We ran PET-MAD-S 1.6 (machine-learned potential) on CdZnSSe [P3m1] (+1.5% biaxial strain in the (0001) plane, other dimensions held) and found that its energy relative to the unstrained structure is 4.263 meV/atom and its avg. in-plane stress (+ = tension) is 1.845 GPa.
When Al2O3 [R-3] (-1% uniaxial strain along [0001]) is calculated with PBEsol, the energy relative to the unstrained structure is 1.011 meV/atom and the uniaxial normal stress (compression negative) is -3.236 GPa.
When Ta2W3CN4 [P-6m2, hexagonal] (+2% biaxial strain in the (11-20) plane, other dimensions held) is calculated with r²SCAN (remark: doubtful), the energy relative to the unstrained structure is 22.84 meV/atom.
When In3P2As [Pmm2, orthorhombic] (+1% biaxial strain in the (001) plane) is calculated with PBEsol, the energy relative to the unstrained structure is 1.345 meV/atom and the avg. in-plane stress (+ = tension) is 0.817 GPa.
When ordered Zr0.25Ti0.75O2 [P-4m2, tetragonal] (-2.4% biaxial strain in the (001) plane) is calculated with GFN1-xTB (tight binding), the energy relative to the unstrained structure is 6.800 meV/atom and the avg. in-plane stress (+ = tension) is -4.178 GPa.
We ran vdW-DF-cx on tetragonal barium peroxide (+2% biaxial strain in the (110) plane) and found that its energy relative to the unstrained structure is 6.227 meV/atom and its avg. in-plane stress (+ = tension) is 2.844 GPa.
When 1T-SnSe2 [P-3m1] (+1% biaxial strain in the (0001) plane) is calculated with LDA+SOC, the energy relative to the unstrained structure is 1.592 meV/atom and the avg. in-plane stress (+ = tension) is 1.028 GPa.
We ran PBEsol on cubic sodium selenoantimonate (+2.4% biaxial strain in the (001) plane, other dimensions held) and found that its energy relative to the unstrained structure is 4.750 meV/atom and its avg. in-plane stress (+ = tension) is 1.044 GPa.
When columbite titanium dioxide (+1% biaxial strain in the (010) plane, other dimensions held) is calculated with PET-MAD-S 1.6+D3(BJ) (machine-learned potential), the energy relative to the unstrained structure is 3.238 meV/atom and the avg. in-plane stress (+ = tension) is 5.023 GPa.
When Cu2ZnSnS4 [I-42m] (-1.6% uniaxial strain along [001]) is calculated with r²SCAN, the energy relative to the unstrained structure is 0.896 meV/atom and the uniaxial normal stress (compression negative) is -0.864 GPa.
We ran PBE on vacancy-ordered double perovskite cesium hexachlorostannate [Fm-3m, cubic] (-2% biaxial strain in the (110) plane) and found that its energy relative to the unstrained structure is 1.422 meV/atom and its avg. in-plane stress (+ = tension) is -0.338 GPa.
When wurtzite zinc sulfide (+2% biaxial strain in the (10-10) plane) is calculated with PBE, the energy relative to the unstrained structure is 5.848 meV/atom and the avg. in-plane stress (+ = tension) is 2.458 GPa.
We ran EAM (force field) on CoNiCu [I4mm] (-1% uniaxial strain along [110]) and found that its energy relative to the unstrained structure is 0.379 meV/atom and its uniaxial normal stress (compression negative) is -1.064 GPa.
We ran PBE on an atomically thin sheet of ordered Zr0.5Ti0.5SnS4 (+3% biaxial strain in its plane) and found that its energy relative to the unstrained structure is 15.53 meV/atom and its mean in-plane stress (σxx + σyy)/2 (negative in compression) is 2.051 N/m.
When ordered Sn0.2Si0.8 [Cm, monoclinic] (-0.5% biaxial strain in the (010) plane) is calculated with MACE-MPA-0 (machine-learned potential), the energy relative to the unstrained structure is 0.547 meV/atom and the avg. in-plane stress (+ = tension) is -0.745 GPa.
When NbNO [I41md, tetragonal] (+1% uniaxial strain along [110]) is calculated with PBEsol, the energy relative to the unstrained structure is 0.693 meV/atom and the uniaxial normal stress (compression negative) is 1.757 GPa.
We ran LDA on tetradymite-type Sb2SeTe2 [R-3m] (+1% biaxial strain in the (0001) plane) and found that its energy relative to the unstrained structure is 1.398 meV/atom and its avg. in-plane stress (+ = tension) is 0.780 GPa.
When ordered In0.5Ga0.5N [P3m1, trigonal] (+4.5% biaxial strain in the (0001) plane) is calculated with PBEsol, the energy relative to the unstrained structure is 44.98 meV/atom and the avg. in-plane stress (+ = tension) is 11.30 GPa.
We ran PBE on barium lead titanium oxide (BaPbTi2O6) [Pmm2, orthorhombic] (-3% biaxial strain in the (100) plane) and found that its energy relative to the unstrained structure is 10.07 meV/atom and its avg. in-plane stress (+ = tension) is -4.136 GPa.
We ran PBE+D4 on an atomically thin sheet of antimony trisulfide (+1.6% uniaxial strain along a shortest lattice vector, other dimensions held) and found that its energy relative to the unstrained structure is 1.698 meV/atom and its uniaxial stress (tension positive) is 1.275 N/m.
We ran r²SCAN on an atomically thin sheet of aluminum chloride (+2% biaxial strain in its plane) and found that its energy relative to the unstrained structure is 3.510 meV/atom and its mean in-plane stress (σxx + σyy)/2 (negative in compression) is 1.119 N/m.
We ran EDIP (force field) on 27R-silicon carbide [R3m, rhombohedral] (-1.6% uniaxial strain along [1-100]) and found that its energy relative to the unstrained structure is 3.243 meV/atom and its uniaxial normal stress (compression negative) is -6.255 GPa.
We ran SevenNet-0 (machine-learned potential) on the Ni-Mn-Ga compound Ni2MnGa [Fm-3m, cubic] (+1.5% uniaxial strain along [111]) and found that its energy relative to the unstrained structure is 1.368 meV/atom and its uniaxial normal stress (compression negative) is 2.321 GPa.
We ran MACE-MPA-0 (machine-learned potential) on titanium vanadium oxide (Ti3VO8) [Cm, monoclinic] (+1% biaxial strain in the (001) plane, other dimensions held) and found that its energy relative to the unstrained structure is 2.395 meV/atom and its avg. in-plane stress (+ = tension) is 3.221 GPa.